| compound | space group | system | functional | result | lab value |
|---|---|---|---|---|---|
| PtPdSi | P-62m | - | r²SCAN+SOC | mean density of states in a window of roughly ±0.2 eV centred on E_F 0.174 states/eV per atom | - |
| Pb3ZrTi2O9 | P4mm, No. 99 | (001) biaxial strain, ε = +2% | DFT (PBEsol) | mean atomic volume 13.3 A^3/atom | - |
| cubic perovskite SrCoO3 | Pm-3m | spins alternating (001) planes | DFT (PBE) | mean density of states in a window of roughly ±0.4 eV centred on E_F 0.749 states/eV per atom; maximum site-projected spin moment 1.837 Bohr magnetons; E − E(FM start) 90.14 meV per Co atom | SrCoO3 (cubic perovskite, Pm-3m): ordered moment = 2.5 μB (single crystal, for Co, high-pressure synthesis) |
| InPbSe2 | P4/mmm, No. 123 | - | revPBE+D3(BJ) | mean density of states in a window of roughly ±0.2 eV centred on E_F 0.318 states/eV per atom; mean carrier speed at the Fermi energy 5.998 10⁵ m/s | - |
| ThAsTe | P4/nmm, No. 129 | - | DFT (PBEsol) | mean atomic volume 26.5 A^3/atom | - |
| ordered HgSe0.5S0.5 | P-4m2, No. 115 | in the Cd2SeS lattice | PET-MAD-S 1.6+D3(BJ) (machine-learned potential) | Hill shear modulus 10.08 GPa; isotropic Young's modulus in the Voigt–Reuss–Hill (VRH) scheme 28.67 GPa; elastic stiffness c11 80.80 GPa; elastic stiffness c12 45.69 GPa; elastic stiffness c13 57.93 GPa; elastic stiffness c33 66.95 GPa | - |
| ordered CuReP0.5As0.5 | P4mm, No. 99 | in the Cu2Mn2PAs lattice | r2SCAN meta-GGA | net magnetization 0.00 μB per atom | - |
| In5GaSb6 | C2/m | at 0.5 GPa | DFT (PBEsol) | computed energy band gap 0.00 eV | - |